{"compound": "amorphous HfO2 with 6.7 OH per nm²", "system": "reaction O-H* + Hf(NO3)4 → O-Hf(NO3)3* + HNO3 at a full inhibitor layer of aniline (bound by aniline + OH* → C6H6N* + H2O; 4.2 per nm²), less one molecule per cell,, 1.19 nm² cell", "method": "HSE06-D3(BJ)//r2SCAN+rVV10", "remark": "not checked against measurements; one patch of a glass that a learned potential made", "ΔE_rxn (separated reactants → separated products) [eV]": -0.85}
{"compound": "clean Cu(111)", "system": "bis(ethylcyclopentadienyl)ruthenium adsorbed on a full inhibitor layer of butanoic acid (bound by nPrCOOH → C4H7O2* + ½ H2; 6.1 per nm²), in-plane cell area 1.48 nm²", "method": "transition-state theory on optB88-vdW//r2SCAN+rVV10", "remark": "not checked against measurements; with estimated vibrations", "log10 of the molecular desorption rate constant in s⁻¹ at 150 °C": 11.6, "log10 of the molecular desorption rate constant in s⁻¹ at 250 °C": 12.9}
{"compound": "a-SiO2 (4.1 OH/nm²)", "system": "dicobalt hexacarbonyl tert-butylacetylene adsorbed on a full inhibitor layer of (dimethylamino)trimethylsilane (bound by SiMe3(NMe2) + H* → SiC3H9* + C2H7N; 2.8 per nm²), less one molecule per cell,, in-plane cell area 1.45 nm²", "method": "transition-state theory on HSE06-D3(BJ)//r2SCAN+rVV10", "remark": "not checked against measurements; one patch of a glass that a learned potential made; the slab has a lower form; with estimated vibrations", "Arrhenius E_des for intact molecular desorption at 250 °C [eV]": 0.83, "log10 of the molecular desorption rate constant in s⁻¹ at 150 °C": 9.0, "log10 of the molecular desorption rate constant in s⁻¹ at 250 °C": 10.9, "log10 of the molecular desorption rate constant in s⁻¹ at 350 °C": 12.2}
{"compound": "Ru(0001), with a full layer of H in fcc hollows", "system": "tetrakis(ethylmethylamido)hafnium adsorbed, 1.01 nm² cell, gas at 10 Pa", "method": "transition-state theory on rev-vdW-DF2//r2SCAN+rVV10", "remark": "not checked against measurements; another reaction may be faster; crowded by its periodic images", "log10 of the equilibrium fractional coverage by the intact molecule at 250 °C, ignoring reactions": -5.9}
{"compound": "bare TiN(100) slab", "system": "reaction RuO4 → RuO3* + O* at a full inhibitor layer of acetic acid (bound by AcOH → C2H3O2* + ½ H2; 5.6 per nm²), less one molecule per cell,, in-plane cell area 1.78 nm²", "method": "r2SCAN+rVV10", "remark": "an unconfirmed saddle; its electronic state is in doubt", "Ru–O distance of the forming or breaking bond in the activated complex [Å]": 2.50, "O–Ti distance of the forming or breaking bond in the activated complex [Å]": 1.66}
{"compound": "clean W(110)", "system": "tetraisopropoxohafnium adsorbed on a full inhibitor layer of butanethiol (bound by BuSH → C4H9S* + ½ H2; 6.1 per nm²), at a gas pressure of 10 Pa, in a 1.48 nm² simulation cell", "method": "transition-state theory on optB88-vdW//r2SCAN+rVV10", "remark": "not checked against measurements; with estimated vibrations", "log10 of the equilibrium fractional coverage by the intact molecule at 250 °C, ignoring reactions": -7.1}
{"compound": "clean Mo(110)", "system": "MoCl5 adsorbed on a full inhibitor layer of butyltrihydroxysilane (bound by Si(nBu)(OH)3 → SiC4H11O3* + ½ H2; 5.2 per nm²), in-plane cell area 1.54 nm²", "method": "optB88-vdW//r2SCAN+rVV10", "remark": "not checked against measurements; the adsorbed precursor is ionized, so this holds only at about one per cell; the reference layer relaxed to a lower form", "molecular adsorption energy (negative if bound) [eV]": -1.65}
{"compound": "model Ru native oxide: disordered RuO2 overlayer on Ru(0001), 3.8 OH per nm²", "system": "reaction [C4H10O3P]H* + Ru(EtCp)2 → [C4H10O3P]Ru(EtCp)* + EtCpH (Ru(EtCp)2 = bis(ethylcyclopentadienyl)ruthenium) at a full inhibitor layer of butylphosphonic acid (bound by BuPO3H2 + OH* → PC4H10O3* + H2O; 3.8 per nm²), at a gas pressure of 10 Pa, in a 1.57 nm² simulation cell", "method": "transition-state theory on optB88-vdW//r2SCAN+rVV10", "remark": "not checked against measurements; a spectator ligand has slipped on or left its metal; from a constrained structure, not a true saddle; its electronic state is in doubt; one patch of a glass that a learned potential made; with estimated vibrations", "lg(r_net / s⁻¹) per site, competing pathways excluded, T = 150 °C": -20.4, "lg(r_net / s⁻¹) per site, competing pathways excluded, T = 250 °C": -16.7, "lg(r_net / s⁻¹) per site, competing pathways excluded, T = 350 °C": -14.1}